First-principles data

gas-phase dissociation SiH(OEt)⁺ → Si(OEt) + H⁺ | ωB97M-V//ωB97X-D3(BJ) (remark: not checked against measurements) | energy of dissociation at 0 K 8.37 eV
dissociation step MoO2(NH2)Cl(ad) → MoO2Cl(ad) + NH2(ad) on β-Mo2N(001) with mixed Mo/N termination | rev-vdW-DF2 (remark: this method missed its lab check) | E_TS − E_IS, with the adsorbed reactant as initial state 0.92 eV
platinum (111) surface with adsorbed NH2, cell cross-section 1.29 nm^2 | RPBE//rev-vdW-DF2 (remark: a forced packing, past saturation; the thin slab's top layer has slid) | average formation energy per adsorbed species at 14.8 per square nanometre, relative to NH3 and H2 in the gas phase 1.90 eV
amorphous SiO2 with 1.4 free OH per nm², ligand transfer O* + SO2Cl2 → O-SO2Cl* + Cl*, which hands Cl to a top Si atom (originally bonded to 4 O), 1.45 nm^2 surface supercell | r2SCAN+rVV10 (remark: one patch of a glass that a learned potential made; the site is in a strained three-membered ring; the surface is metastable, as it has a lower form) | length of the newly formed Cl-Si bond in the product 2.07 Å | length of the newly formed S-O bond in the product 1.58 Å
amorphous indium gallium zinc oxide with an atomic ratio of In:Ga:Zn = 3:1:1, O atom (bonded to 1 In and 3 Zn at 1.96 to 2.14 Å), quenched, defect-free, sample ID 4 | LAK on r2SCAN geometries (remark: such values missed their lab check; a learned potential made the glass) | ¹⁷O C_Q 3.23 MHz
Si dangling bond (backed by two N and one O) with added Cl near the interface of SiO2 on Si3N4, at a depth of 0.7 Å in amorphous Si3N4 from interface 2 | r2SCAN (remark: one site in one model; shallow levels aren't counted; a lower structure may be missing) | only stable charge state within the gap of amorphous Si3N4 0.00 e
adsorbed TiI3 on Si/Ti-terminated Ti5Si3(0001) | r2SCAN+rVV10//rev-vdW-DF2 (remark: the same calculation in rev-vdW-DF2 missed its lab check; run without spin, with rev-vdW-DF2's change with spin added; may be off by tenths of an eV, from the treatment of spin) | E_form (ref. Ti(s), HI(g), H2(g)) -7.73 eV
second transition state in the aqueous cleavage of the Si-F bond of Si(OSiH3)2(OH)-F (a cluster model of fluorinated SiO2) by water (helped by HF), 3 further explicit waters, etchant at 1 mol/L, associative path; at this point: H transfer | B3LYP-D4/C-PCM | Si–F(leaving group) distance 1.731 Å | magnitude of the imaginary vibrational frequency 530 cm⁻¹
the reaction CHCHCHCHC(CH)O* + O* → CHCHCHCHC(C)O* + OH* on Ir(211) | rev-vdW-DF2 | C-H separation at the saddle point for the dissociating bond 1.42 Å | r(H···O) of the newly forming bond in the transition structure 1.23 Å | magnitude of the imaginary vibrational wavenumber at the saddle point, slab kept rigid 1495 cm⁻¹ | net Bader charge of the adsorbate at the transition state -1.29 e | ZPE(TS) − ZPE(reactant state) -0.15 eV
an isolated pair of neutral S and Xe atoms, lowest electronic state found, relative to the separate atoms | scalar-relativistic MP2 (remark: not checked against measurements) | energy relative to the separated atoms at R = 1.5 Å 23.02 eV | energy relative to the separated atoms at R = 1.6 Å 14.88 eV | energy relative to the separated atoms at R = 1.8 Å 5.950 eV | energy relative to the separated atoms at R = 2 Å 2.282 eV | energy relative to the separated atoms at R = 2.2 Å 0.982 eV | energy relative to the separated atoms at R = 2.4 Å 0.709 eV
substrate-free HfO2 film 8 cation layers thick, cut parallel to the (110) plane of the tetragonal P42/nmc crystal, 2 adsorbed H2O per face per 26 Å² surface unit cell, indices based on a 3.6 × 3.6 × 5.2 Å unit cell | r2SCAN+rVV10 (remark: not checked against measurements; it may have no barrier to the lower form; only metastable) | average nearest-neighbour bond length in cation plane 1 counted inwards from the surface (mean of upper and lower faces) 2.184 Å | average nearest-neighbour bond length in cation plane 2 counted inwards from the surface (mean of upper and lower faces) 2.121 Å | average nearest-neighbour bond length in cation plane 3 counted inwards from the surface (mean of upper and lower faces) 2.150 Å | average nearest-neighbour bond length in cation plane 4 counted inwards from the surface (mean of upper and lower faces) 2.142 Å
elementary step CO2* → CO* + O* on C-covered Mo(110) with 5.3 preadsorbed C atoms per nm², cell cross-section 1.12 nm^2 | r2SCAN+rVV10//rev-vdW-DF2 (remark: the same calculation in rev-vdW-DF2 missed its lab check on clean surfaces' barriers; the layer has a lower arrangement that the search missed; the surface itself rearranges; any barrier to entering the layer is left out) | saddle-point energy with respect to the gaseous reactant -1.75 eV
fcc aluminum, DFT-r2SCAN optimised crystal structure | PBEsol + Boltzmann transport with a constant mean free path (remark: not checked against measurements) | orbital contribution to the transverse MR ratio (3-axis avg., B·λ = 100 T·nm) 0.88 % | orbital contribution to the transverse MR ratio (3-axis avg., B·λ = 1000 T·nm) 22 % | orbital magnetoresistance with field parallel to current (average of three axes, B times mean free path = 100 T nm) 0.50 % | orbital magnetoresistance with field parallel to current (average of three axes, B times mean free path = 1000 T nm) 9.7 %
La on Hf's site in a stack of amorphous HfO2 between Pt(111) electrodes, 2.6 Å from the electrode's outer plane at interface 1, at a site bonded to 6 O, 9.9×10¹³ per cm² | PBEsol (remark: one site in one model; includes another atom's leaving its site) | ΔN_Bader of the electrode due to the defect (positive for electrons gained) -0.52 | Bader charge of the La atom 2.02 e
gas-phase reaction HfCpCl3 + Si(OH)(OSiH3)3 → HfCp(OH)Cl2 + SiCl(OSiH3)3, second reactant: a molecular model of a lone silanol; surface modeled: silica | transition-state theory with Eckart tunneling on ωB97M-V//ωB97X-D3(BJ) (remark: not checked against measurements; another of the model's groups binds in the highest saddle, which may lie too low) | log10 of the high-pressure-limit rate constant (cm³ molecule⁻¹ s⁻¹) at 100 °C -23.3 | log10 of the high-pressure-limit rate constant (cm³ molecule⁻¹ s⁻¹) at 200 °C -22.4 | log10 of the high-pressure-limit rate constant (cm³ molecule⁻¹ s⁻¹) at 300 °C -21.7 | log10 of the high-pressure-limit rate constant (cm³ molecule⁻¹ s⁻¹) at 400 °C -21.2
CH3 on CO/Rh(111) at a precoverage of 9.9 CO/nm², cell cross-section 1.01 nm^2 | rev-vdW-DF2 (remark: this method missed its lab check on clean surfaces) | adsorption energy (negative values indicate binding) -1.66 eV | coverage-induced change in adsorption energy from the clean surface (positive if weaker) 0.47 eV